With PBE+D3(BJ), we obtain for a two-dimensional (2D) nanosheet of H4O3Sr (Pmc2_1, orthorhombic) (1L) a conduction-band effective mass of 0.68 m0.
With PBEsol, we obtain for Cr2MgNiO8 (C2/m, monoclinic) a conduction-band effective mass of 2.36 m0.
Calculations on a sheet of In4TeSe2S (Pm) (2 layers) with PBE+D3(BJ) yield a conduction-band effective mass of 0.17 m0.
With r2SCAN+D3(BJ), we obtain for AgP2SbSe6 (C2) a conduction-band effective mass of 0.66 m0.
Calculations on AlGa3InN8Y3 (Pm, monoclinic) with PBE yield a conduction-band effective mass of 0.22 m0.
Calculations on ordered Sn0.5Si0.25Ge0.25O2 (Pmmm, orthorhombic) with PBEsol yield a conduction-band effective mass of 0.22 m0.
With r²SCAN, we obtain for WMoSe4 (Pmma) a conduction-band effective mass of 0.63 m0.
With PBEsol, we obtain for Ge2HfN8Si3 (Cm, monoclinic) a conduction-band effective mass of 0.38 m0.
Calculations on In2Te5 (Cmc2_1, orthorhombic) with r2SCAN+D3(BJ) yield a conduction-band effective mass of 0.27 m0.
With PBEsol, we obtain for O9SnSr3Zr2 (Cmmm, orthorhombic) a conduction-band effective mass of 0.47 m0.
With PBE+D3(BJ), we obtain for a two-dimensional (2D) nanosheet of BiSb3Se2Te4 (Pm, monoclinic) (2-layer-thick film) a conduction-band effective mass of 0.09 m0.
Calculations on Pb6S5Se (P2/m, monoclinic) with BLYP (remark: doubtful) yield a conduction-band effective mass of 0.17 m0.
Calculations on Ge6S4Se2Sn3Te3 (Cm, monoclinic) with GLLB-SC yield a conduction-band effective mass of 0.21 m0.
With PBE, we obtain for ordered AlAs0.5Sb0.5 (Pmn2_1, orthorhombic) a conduction-band effective mass of 0.40 m0.
With LDA, we obtain for Al3As2Sb (Imm2, orthorhombic) a conduction-band effective mass of 0.33 m0.
Calculations on a two-dimensional (2D) nanosheet of ordered W0.5Mo0.5SSe (Cm, monoclinic) (1L) with optB88-vdW (remark: doubtful) yield a conduction-band effective mass of 0.49 m0.